Q: What does r2SCAN meta-GGA give for the (10-14) surface of HfNbC2 in R-3m (remark: on (10−14), O next to Hf, H to C and Hf)?
A: The kinetic barrier to dissociation of surface-bound H2O with the r2SCAN meta-GGA is 0.36 eV and the energy of the H2O dissociation transition state with the r2SCAN functional is -0.399 eV.